First-principles data

Compound  Theory  Remark  Adsorbate net charge from Bader charge analysis [e]  Adsorption-induced work function change at a coverage of one adsorbate per 1.44 nm² [eV]  Highest harmonic wavenumber of the adsorbate [cm⁻¹]
Si/Ti-terminated Ti5Si3(0001) with adsorbed SiCl2SiCl3  rev-vdW-DF2  the program warned about an electronic state; some starts fell apart, so it may be short-lived  -0.94  0.29  553